PBEsol ΔSCF on r2SCAN+rVV10 geometries predicts that a Cl atom (in Cl4W; bonded to W, and to 3 Mo of the surface) of the adsorbed product of the step WCl5 → WCl4* + Cl* on clean (110) surface of molybdenum (areal coverage of 0.89 per square nanometer) (remark: not checked against measurements; the product may have lower forms) has a core-level Cl 2p3/2 binding-energy shift (relative to Cl bonded to H in gaseous HCl, after adding the adsorbate-free surface's work function) of -3.08 eV.

ωB97X-D3(BJ) predicts that the gas-phase reaction MoCl5 + Si(CH3)(OSiH3)3 → Mo(CH3)Cl4 + SiCl(OSiH3)3 (second reactant: a molecular model of a methyl; surface modeled: a low-k organosilicate) has a reaction entropy at 298 K and 1 bar of 30.9 J/(mol K) and a zero-point contribution to the reaction enthalpy of -2.2 kJ/mol.